Computed values

4H-SiC, chlorine-for-carbon substitution paired with a phosphorus-for-silicon substitution, 4H polytype, charge +1, spin 1/2, on the hexagonal site of C and the hexagonal site of Si, about Cs symmetry, nucleus: Si with 3 C at 1.83 Å and 1 Cl at 2.46 Å, with the most spin
functional: PBEsol on HSE06 geometries
remark: the isotropic part lacks core polarization
isotropic HFCC of ²⁹Si: -73.5 MHz
A_dip(²⁹Si) (A∥ = A_iso + 2A_dip): -35.0 MHz